When KFeAlH6 in Imma is calculated with HSE06, the computed minimum direct band gap is 2.74 eV.

We ran r2SCAN+DMFT at 600 K, paramagnetic on GaMoO4 in I41md and found that its maximum DMFT instantaneous local moment √⟨m_z²⟩ is 1.64 μ_B and its largest long-lived local moment along one axis in paramagnetic DMFT is 0.88 μ_B.

We ran G0W0 from r2SCAN (with r2SCAN's spin-orbit coupling added) on orthorhombic SrLa2Al2O7 in Cmmm, orthorhombic and found that its computed lowest direct G₀W₀ quasiparticle gap including SOC is 5.54 eV and its computed ΔE_g (direct minus fundamental, SOC-corrected G0W0) is 0.00 eV.

When Lu2MnSe4 spinel is calculated with r2SCAN, the D_calc is 6.45 g/cm3, the ΔE vs. competing phases is 1 meV per atom and the E_coh per atom is 4.91 eV/atom.

We ran r2SCAN on rhombohedral Cu2Cr3TiS8 in R-3m, rhombohedral and found that its formation energy from the elements is -1.02 eV/atom.

We ran r2SCAN+rVV10 on a (10-10)-oriented surface of wurtzite mercury selenide and found that its surface energy per unit area is 0.27 J m⁻².

We ran AFQMC on cohesion (with the RPA's size correction) on zircon-type NbBO4 and found that its atomisation energy per atom calculated with AFQMC is 6.81 eV/atom and its relative correlation contribution to the cohesive energy is 37 %.

When orthorhombic YFe2Al in Pmma, orthorhombic is calculated with r2SCAN, the stabilization energy of the best altermagnetic state over the best non-altermagnetic state is -273.3 meV per magnetic atom.

We ran HSE06 on orthorhombic SrGa4Se7 in Pmn21, orthorhombic and found that its computed minimum direct band gap is 2.84 eV, its D_calc is 4.61 g/cm3 and its ΔE vs. competing phases is 38 meV per atom.

When the (021) surface of FeRh6B3 in Cmc21 is calculated with r2SCAN, the surface energy per unit area is 2.13 J m⁻².

When a (001)-oriented surface of tetragonal Zr21S8 in I4/m, tetragonal is calculated with r2SCAN, the vacuum work function is 3.13 eV.

When orthorhombic Ba8Mn8O23 in Amm2, orthorhombic is calculated with r2SCAN+U, the energy gain ΔE of the spin-spiral (SS) state vs. the lowest collinear state is 0.0 meV per magnetic atom, the proportion of the spin-twist energy penalty cancelled by competing interactions is 15 %, the deviation from collinearity of the nearest mutually rotated spins in the spin spiral is 0.00 deg and the spin-spiral rotation angle per unit length is 0 ° per nm.

When cubic RaI2 (radium iodide) in Fm-3m, cubic is calculated with r2SCAN, the D_calc is 5.19 g/cm3 and the E_coh per atom is 3.38 eV/atom. When RaI2 (BaI2 type, orthorhombic, Pnma) is measured, the density is 5.83 g/cm³ (X-ray diffraction).

We ran HSE06 on orthorhombic Ba3MgO4 in Amm2, orthorhombic and found that its computed minimum direct band gap is 2.81 eV.

When tetragonal Hf2TiO6 in P42/mnm, tetragonal is calculated with r2SCAN, the shear modulus is 112.1 GPa and the E-modulus is 289 GPa.

When monoclinic Fe3Ir8 in C2/m, monoclinic is calculated with r2SCAN, the shear modulus is 163 GPa and the E-modulus is 415 GPa.